First-principles data

C15H13ClN2S (P-1) by hybrid DFT (HSE06) -> calculated direct band gap 3.63 eV, calculated E_gap with SO coupling 3.63 eV
Ba5SiO4Cl6 (C2/c) by hybrid DFT (HSE06) -> calculated direct band gap 6.22 eV, calculated E_gap with SO coupling 6.23 eV
Ba2CuTaS6 (P-3m1) by hybrid DFT (HSE06) -> calculated direct band gap 0.49 eV
Ca2BN2F (Pnma) by DFT (r2SCAN) -> calculated direct band gap 3.44 eV
Cs2PuI4Cl2 (C2/m) by hybrid DFT (HSE06) -> calculated direct band gap 1.60 eV
LiCdPSe4 (I-4) by r2SCAN+rVV10 -> calculated direct band gap 2.42 eV
RbTlCaCl6 (P312) by r2SCAN+rVV10 -> calculated direct band gap 2.96 eV, calculated E_gap with SO coupling 2.93 eV
Cs3Ca2CuCl9 (C2/m) by hybrid DFT (HSE06) -> calculated direct band gap 2.63 eV
YSbSe3 (P2_1/m) by hybrid DFT (HSE06) -> calculated direct band gap 1.75 eV, calculated E_gap with SO coupling 1.27 eV, calculated smallest direct gap including spin–orbit coupling (SOC) 1.69 eV
LaWO4F (C2/m) by hybrid DFT (HSE06) -> calculated direct band gap 6.07 eV, calculated E_gap with SO coupling 5.97 eV, calculated smallest direct gap including spin–orbit coupling (SOC) 6.06 eV
ZnAu2O4 (I4_1/a) by hybrid DFT (HSE06) -> calculated direct band gap 2.82 eV, calculated E_gap with SO coupling 2.74 eV, calculated smallest direct gap including spin–orbit coupling (SOC) 2.79 eV
K2Ca6Si4O15 (P2/c) by hybrid DFT (HSE06) -> calculated direct band gap 6.66 eV, calculated E_gap with SO coupling 6.66 eV